{"formula": "aqueous hydrolysis of the Si-N bond of Si(NH₂)₃-NHSiH₃ (Si3N4 cluster model) assisted by ethylenediamine (EDA)", "case": "3 additional explicit water molecules, 1 M etchant, associative mechanism", "xc": "ωB97M-V/SMD//B3LYP-D4", "remark": "this method missed its lab check; probably overstates the barrier, as another protonated group would leave first; ωB97M-V's Si-N barriers are far below those from measured etch rates", "overall free-energy barrier ΔG‡ (25 °C, largest climb from the reactants or any earlier minimum) [kJ/mol]": 69.5, "log10 of the pseudo-first-order Eyring rate constant per bond in s⁻¹ at 25 °C and 1 mol/L etchant": 0.6, "log_10 of the per-bond second-order Eyring rate constant (M⁻¹ s⁻¹) at 25 °C in the dilute limit": 1.3}
{"formula": "BN (boron nitride)", "sg": "No. 216", "case": "carbon-on-boron substitution neighboring a hydrogen interstitial, charge +1, C3v symmetry, local vibrational mode: the only one, mainly a stretch of N-H", "xc": "DFT (r2SCAN)", "remark": "rough, as the stretch pulls hard on its neighbours", "mode frequency (harmonic) [cm-1]": 2668, "harmonic frequency calculated in the 96-atom host supercell with one k-point [cm-1]": 2735, "harmonic vibrational frequency of the deuterated defect (H → D) [cm-1]": 1940, "harmonic vibrational frequency with one ¹⁴N atom 1.05 Å from the defect's H replaced by ¹⁵N [cm-1]": 2665}
{"formula": "amorphous TiO₂ with 4.1 OH/nm²", "case": "reaction O-[C6H11]* + MoCl5 → O-MoCl4* + [C6H11]Cl at a full inhibitor layer of 3-hexyne (bound by hexyne + H* → C6H11*; 2.7 per nm²), 1.46 nm² of surface per supercell", "xc": "HSE06-D3(BJ)//r2SCAN+rVV10", "remark": "not checked against measurements; one patch of a glass that a learned potential made; the separated products may be too high", "reaction energy to the fully separated products, referenced to the separated reactants [eV]": -0.99}
{"formula": "HfO2", "sg": "Pca21", "case": "Ta on Hf's site, in its lowest form at each charge", "xc": "hybrid DFT (HSE06)", "remark": "not checked against measurements", "lowest principal value of the elastic dipole tensor for q = +1, EF = E_VBM (positive = expansive) [eV]": -7.6, "intermediate principal component of the defect elastic dipole in charge state +1, Fermi energy at the valence-band maximum, positive for a defect that expands the host [eV]": -5.4, "largest eigenvalue of the defect force-dipole tensor at charge +1, with the Fermi level at the valence band edge (positive when the defect expands the lattice) [eV]": -1.7}
{"formula": "amorphous InGaZnO4 (cooled at 270 K/ps)", "case": "Zn atom (bonded to 3 O; 3.17 Å from the defect) at an O vacancy holding one H (charge +1; as H on metal; the missing O was bonded to 1 In, 1 Ga and 1 Zn; nearest metals Ga at 1.8 Å, Zn at 1.9 Å, In at 2.2 Å, Zn at 3.2 Å and Ga at 3.2 Å)", "xc": "LAK on r2SCAN geometries", "remark": "such values missed their lab check; a learned potential made the glass", "C_Q (e²qQ/h) of ⁶⁷Zn [MHz]": 47.3}
{"formula": "TaH2Cp2 adsorbed on Si-terminated TaSi2(10-12)", "xc": "rev-vdW-DF2", "remark": "this method missed its lab check", "formation energy w.r.t. Ta(s) + CH₄(g) + H₂(g) [eV]": 8.92}
{"formula": "Al (aluminum)", "sg": "No. 225", "case": "decohesion at a (111) layer of germanium atoms substituting for aluminum, 3.63 Ge atoms/nm² (1 per 4 primitive surface cells), charge-neutral supercell, cleaved between atomic layers 2.30 Å apart", "xc": "DFT (r2SCAN)", "unrelaxed cleavage energy at full separation [J m-2]": 1.649}
{"formula": "β-Si3N4(0001) with 6.0 NH2 and 6.0 NH per nm²", "case": "reaction N-MoCl4* + N2H4 → N-MoCl3(NHNH2)* + HCl (co-reactant's ligand exchange; following N-H* + MoCl5 → N-MoCl4* + HCl; the grafted Mo is bonded to one N of the surface; one surface proton has also moved), 1.50 nm² cell", "xc": "RPBE//r2SCAN+rVV10", "remark": "r2SCAN+rVV10 missed its lab check on barriers; a lower path may exist; the saddle may be that of another motion", "energy barrier measured from the adsorbed state [eV]": 1.01, "ΔETS with reactants at infinite separation as reference [eV]": 0.65, "backward barrier from an intermediate [eV]": 0.64, "overall activation energy, largest rise from any state to a later one, with desorption included [eV]": 1.05}
{"formula": "bare Mo(110) surface", "case": "reaction BuPO3H2 → PC4H11O2* + O* (BuPO3H2 = butylphosphonic acid), 1.12 nm² of surface per supercell", "xc": "RPBE//r2SCAN+rVV10", "remark": "r2SCAN+rVV10 missed its lab check on barriers", "reaction barrier from the adsorbed state [eV]": 0.73, "ΔE‡ relative to the separated reactants [eV]": 0.41}
{"formula": "gas-phase reaction Hf(GeH3)(NMe2)3 → Hf(NMe2)3 + GeH3", "xc": "CCSD(T)//PBE0-D3(BJ)", "remark": "not checked against measurements", "bond dissociation energy at 298 K (as an enthalpy) [kJ/mol]": 307.8}
{"formula": "ruthenium (0001) surface with a quarter monolayer of oxygen adsorbed at hcp sites in a (2×2) pattern", "case": "reaction Ru(dmbd)(CO)3 → C9H9O3Ru* + H* (dissociative adsorption; dmbd = 2,3-dimethylbutadiene), slab model with a 1.01 nm² lateral cell", "xc": "transition-state theory on RPBE//r2SCAN+rVV10", "remark": "r2SCAN+rVV10 missed its lab check on barriers; a higher saddle may lie on the way", "log10 k_ads→TS (k in s⁻¹) at 100 °C": -12.2, "log10 k_ads→TS (k in s⁻¹) at 200 °C": -6.8, "log10 k_ads→TS (k in s⁻¹) at 300 °C": -3.4, "log10 k_ads→TS (k in s⁻¹) at 400 °C": -0.9}
{"formula": "substitutional Ag on the Si site 3.1 Å below the Ni-terminated δ-Ni₂Si(100) surface", "case": "indices refer to a cell with b < a < c", "xc": "BEEF-vdW on rescaled rev-vdW-DF2 geometries", "remark": "the same calculation in rev-vdW-DF2 missed its lab check on pure metals; the clean slab may be magnetic", "substitution energy E_sub (Ag on the Si site, elemental solid reference states) [eV]": 2.82}